Task: estimate the r²SCAN+D4 result for alpha-TiNBr [Pmmn].
Answer: net magnetization 0.0 μB/atom

Task: estimate the r2SCAN meta-GGA result for orthorhombic Sr2Rh4PtB4 [Fmmm, No. 69].
Answer: net magnetization 0.0 μB/atom